Simulation summary

| Compound | Case | Theory | Remark | Result |
|---|---|---|---|---|
| α-cristobalite SiO2(101) surface with 4.9 single silanol groups per nm² | Zr atom (bonded to 4 Br, and to 2 O of the surface) of intact adsorbed ZrBr4, coverage 0.61 × 10¹⁴ cm⁻² | r2SCAN on r2SCAN+rVV10 geometries | - | Bader atomic charge q(Zr) in the electronic ground state 2.28 e; atoms-in-molecules (AIM) charge on Zr with the core vacancy present and its charge counted 2.13 e; gain in QTAIM electron population of the adsorbate due to the core hole (exaggerates the charge transfer) 0.16 |
| SiI3N(C(CH3)(NCH(CH3)2))(CH(CH3)2)* → SiI2N(C(CH3)(NCH(CH3)2))(CH(CH3)2)* + I* on Si-terminated CoSi2(111) | - | harmonic transition-state theory on rev-vdW-DF2 | this method missed its lab check on barriers | log10 kb (s⁻¹ per site, unit coverages) at 300 °C -7.2; log₁₀ of the surface reaction probability per collision from the gas phase at 300 °C -5.2 |
| β-Si3N4(0001) with 6.0 × 10¹⁴ cm⁻² OH and 6.0 × 10¹⁴ cm⁻² NH | reaction O-H* + MoO2Cl2 → O-MoO2Cl* + HCl at a full inhibitor layer of (dimethylamino)trimethylsilane (bound by SiMe3(NMe2) + H* → SiC3H9* + C2H7N; 2.0 per nm²), supercell area of 1.50 nm² | HSE06-D3(BJ)//r2SCAN+rVV10 | not checked against measurements; from a constrained structure, not a true saddle; the slab has a lower form | ΔETS (vs. separated reactants) 0.62 eV; energy barrier with respect to the adsorbed state 1.12 eV |
| otherwise H-covered Ge(001)-2×1 | reaction Si2H6(g) → Si2H5* + H* (dissociative adsorption; Si2H5 goes to the Ge atom and H to the Sn atom) at the two atoms of one dimer (bare Ge and bare Sn), 2.56 nm² cell | RPBE//r2SCAN+rVV10 | r2SCAN+rVV10 missed its lab check on barriers; a lower path may exist | activation energy with respect to the adsorbed reactant 0.95 eV; relative energy of the transition state (zero = separated reactants) 1.18 eV; reverse barrier 1.67 eV; overall barrier height, largest energy difference between any state and a later, higher one 1.18 eV |
| gas-phase dissociative ionization e⁻ + RuMeCl3 → RuMeCl2 + Cl⁺ + 2 e⁻ | - | r2SCAN-D4//ωB97X-D3(BJ) | not checked against measurements; a ground state's spin is unsure | thermodynamic threshold (T = 0 K) 15.79 eV |
| InGaZnO4 in a low-density amorphous state at 5.24 g/cm³ | 24 Zn atoms, quenched, defect-free, sample ID 4 | DFT (r2SCAN) | such values missed their lab check; a learned potential made the glass | average magnitude of the ⁶⁷Zn quadrupole coupling constant C_Q over all Zn atoms 24.7 MHz; site-averaged magnitude of the ⁶⁷Zn NMR quadrupolar coupling C_Q (21 sites with 4 O in the first coordination shell) 21.9 MHz |
| reaction Rh(C2H4)2Cp(g) + 5/2 CH3CH(CH3)OH(g) → Rh(s) + 5/2 CH3C(CH3)O(g) + 9/2 C2H4(g) | - | CCSD(T) with measured sublimation enthalpies | - | ΔrH(298 K) 1.67 eV |
| gas-phase reaction GeEt4 → GeHEt3 + C2H4 | - | PBE0-D3(BJ) | not checked against measurements | reaction enthalpy at 298 K 129.5 kJ mol⁻¹; entropy of reaction at 298 K and 1 bar 166 J/(mol K) |
| tetragonal ZrO2 | C_O | DFT (r2SCAN) | - | Bader charge of the C atom in charge state +6 2.32 e; Bader charge of the C atom in charge state -2 -1.85 e |
| unsaturated bond on three-coordinate Si (nearest neighbors Ge, O and Si) near the boundary between SiO2 and the (001) face of Si0.5Ge0.5 strained to the lattice parameter of Si | 0.7 Å from interface 2 on the Si0.5Ge0.5 side | hybrid DFT (HSE06) | one site in one model | total spin moment in charge state -1 0.00 μ_B; minimum bond length at the Si atom (Si–O bond), charge state -1 1.698 Å; q_IAO(Si), charge state -1 0.25 e |
| MoOCl4* dissociation to MoOCl3* + Cl* on Si/Mo(110) with 10.7 Si atoms/nm² | A = 1.12 nm² | RPBE//rev-vdW-DF2 | the surface itself rearranges; an adsorbed state may be short-lived; it may split as it lands; a ligand has nearly left the adsorbed molecule | forward activation barrier from the adsorbed reactant 0.28 eV |
| amorphous In-Ga-Zn-O (In:Ga:Zn = 3:1:2) | Zn atom (neighbours O at 1.97, 1.99 and 1.99 Å; H at 1.63 Å; nearest metal Zn at 2.84 Å; 1.63 Å from the defect) at interstitial H (charge -1; as H on metal; nearest metals Zn at 1.6 Å, Zn at 1.7 Å, Ga at 3.1 Å, In at 3.3 Å and In at 3.3 Å) | r2SCAN ΔSCF | not checked against measurements; a learned potential made the glass; usually not the lowest form at this charge; without the cell's charged background, about 0.2 eV higher per unit of positive charge | Zn 2p XPS binding energy shift vs. the mean over Zn atoms in the defect-free film -0.12 eV |